DFT results

AlAgK$_{2}$As$_{2}$ (#72) was studied in r2SCAN+rVV10 shifted to the HSE06 gap, where its long-wavelength limit of the optical refractive index n<sub>∞</sub> equals 2.80, its optical dielectric constant equals 7.82, its refractive index n (λ = 589 nm) equals 3.27, its Δn (long-wavelength limit) equals 0.221, its optical birefringence at 589 nm equals 0.208 and its direct absorption onset at α = 1 μm⁻¹ equals 1.71 eV.

Within DFT-HSE06, TlGa<sub>2</sub>Cl<sub>8</sub> (C2/m) is found to have a calculated minimum direct band gap of 0.96 eV and a calculated E<sub>gap</sub> with SO coupling of 0.92 eV.

TbTiSi (P4/nmm) was studied in DFT-r2SCAN, where its shear modulus equals 59.1 GPa, its modulus of elasticity equals 146 GPa, its Poisson's ratio equals 0.24, its crystallographic density D<sub>x</sub> equals 6.26 g/cm³, its bulk modulus under hydrostatic loading equals 92.6 GPa and its elastic anisotropy index Aᵁ equals 0.66.

Y<sub>2</sub>AlSn (Amm2) was studied in DFT-r2SCAN, where its V<sub>zz</sub>(Al) equals 1.33 ×10²¹ V/m², its η of the EFG at Al equals 0.98, its magnitude of e²qQ/h at the Al site equals 4.71 MHz, its maximum aluminum nuclear quadrupole resonance (NQR) frequency equals 1.25 MHz, its V<sub>zz</sub>(Sn) equals -6.78 ×10²¹ V/m² and its η of the EFG at Sn equals 0.16.